DFT results

When a C atom (bonded to 2 O and C) of intact adsorbed EtCOOH on Ru(0001)-(2×2) with 0.25 ML of O in hcp sites (θ = 0.99 nm⁻²) is calculated with r2SCAN+rVV10, the shortest C-O bond distance is 1.23 Å, the largest bonded C–O distance is 1.31 Å, the length of the C–C bond is 1.50 Å and the vertical offset Δz from the highest non-H atom of the pre-adsorption surface is 2.0 Å.
We ran r2SCAN+rVV10 on a C atom (bonded to 2 O and C, and to Rh of the surface) of intact adsorbed CF3COOH on bare Rh(111) (coverage 1.01 per nm²) and found that its shortest C-O bond distance is 1.32 Å, its largest bonded C–O distance is 1.48 Å, its length of the C–C bond is 1.54 Å, its interatomic distance of the C-Rh bond (adsorbate to substrate) is 2.06 Å and its vertical offset Δz from the highest non-H atom of the pre-adsorption surface is 2.0 Å.
We ran r2SCAN+rVV10 on a C atom (in C2HF3O2; bonded to 2 O and C, and to C of the surface) of reacted CF3COOH (turned into C3H4F3O2 (with CH3 from the slab, on Si)) on α-cristobalite SiO2(101) with 2.4 OSiMe3 and 2.4 OH per nm² (coverage 0.61 per nm²) (remark: one of several forms of this termination; other products may be lower) and found that its shortest C-O bond distance is 1.40 Å, its largest bonded C–O distance is 1.41 Å, its length of the C–C bond is 1.55 Å, its bond distance r(C–C) to the surface is 1.51 Å and its vertical offset Δz from the highest non-H atom of the pre-adsorption surface is -0.3 Å.
We ran r2SCAN+rVV10 on a C atom (in CO2; bonded to 2 O, and to N of the surface) of reacted CO2 (turned into CH2NO2 (with NH2 from the slab, on Si)) on non-crystalline Si3N4 functionalized with NH2 at 4.3 groups/nm² and NH at 4.3 groups/nm² (θ = 0.86 nm⁻²) (remark: one small patch, and a learned potential made the glass; the surface is metastable, as it has a lower form; other products may be lower) and found that its shortest C-O bond distance is 1.22 Å, its largest bonded C–O distance is 1.35 Å, its interatomic distance of the C-N bond (adsorbate to substrate) is 1.35 Å and its vertical offset Δz from the highest non-H atom of the pre-adsorption surface is 0.1 Å.